Simulation summary

According to HSE06, TiNb11 [Cmmm] (-3% uniaxial strain along [100], other dimensions held) has a calculated band gap of 0.00 eV.
At the AK13 level, Mg2BeSeTe2 [Imm2, orthorhombic] (-1.2% biaxial strain in the (010) plane) shows a calculated band gap of 3.16 eV.
According to GW (G0W0@PBE), Sn2S3Se [P-1] has a calculated band gap of 1.83 eV.
At the PBEsol+DMFT level, Rh2CoGe [I4/mmm] shows a calculated band gap of 0.00 eV.
According to HSE06, Ca2BaNP [P4/mmm, tetragonal] (at 6 GPa) has a calculated band gap of 0.40 eV.
According to r2SCAN+rVV10, C22H10Cl4N2 [P-1, triclinic] (at 4 GPa) has a calculated band gap of 1.38 eV.
According to BEEF-vdW, TiZr4InN4 [Cm, monoclinic] has a calculated band gap of 0.00 eV.
According to HSE06, VInCd2As4 [I-4, tetragonal] (remark: doubtful: the k-points may have missed a band edge, or a crossing of bands) has a calculated band gap of 0.57 eV.